CuRh4(110) (I4/m), 8.4-Å-thick slab
functional: HISS
computed band-gap energy: 0.00 eV

Pt5Co2Mn (Fmm2)
functional: PBEsol+DMFT
computed band-gap energy: 0.00 eV

ZrTiN2 (P-3m1)
functional: PBEsol
computed band-gap energy: 0.00 eV

GaSrN(100) (P4/nmm), 3.8-Å-thick slab
functional: r2SCAN
computed band-gap energy: 1.02 eV

ordered Zn0.25Cd0.75O2 (R-3)
functional: HSE06
computed band-gap energy: 3.39 eV

Sc5AsSe5 (C2/m)
functional: HSE12s
computed band-gap energy: 0.00 eV

BeK2O2(010) (P21/c), 5.7-Å-thick slab
functional: HSE06
computed band-gap energy: 2.78 eV

NbWSSe3 (Pmn21), sheet, 1 layer
functional: optB88-vdW
computed band-gap energy: 0.00 eV